Calculated properties

HSE06 with independent particles, at 1550 nm run on 2H-MoSe2, wavelength: 1550 finished: sub-direct-gap refractive index at 1550 nm calculated with the HSE06 hybrid functional = 3.54, birefringence Δn at 1550 nm from the HSE06 band structure (for a photon energy below the direct gap) = 0.825